a single Nb adatom at a B step (with a triangular microfacet) of Ir(111)
functional: transition-state theory on PBEsol with r2SCAN+rVV10's prefactor
remark: the same calculation in r2SCAN+rVV10 missed its lab check on barriers; the prefactor is assumed, and may be tenfold off
step-down rate per path via exchange with a step-edge atom at 25 °C: 11000 s⁻¹
step-down rate per path via exchange with a step-edge atom at 100 °C: 530000 s⁻¹
step-down rate per path via exchange with a step-edge atom at 250 °C: 4.6e+07 s⁻¹
step-down rate per path via exchange with a step-edge atom at 400 °C: 5.5e+08 s⁻¹

one Nb adatom at the triangular-microfaceted B step of the Pt(111) surface
functional: transition-state theory on PBEsol
remark: the same calculation in r2SCAN+rVV10 missed its lab check on barriers; the adatom is metastable, as it's lower once it enters or rearranges the surface; the prefactor is assumed, and may be tenfold off; only a scale, as the barrier is under 3 kT
step-down rate per path via exchange with a step-edge atom at 100 °C: 2.7e+11 s⁻¹
step-down rate per path via exchange with a step-edge atom at 250 °C: 5.9e+11 s⁻¹
step-down rate per path via exchange with a step-edge atom at 400 °C: 9e+11 s⁻¹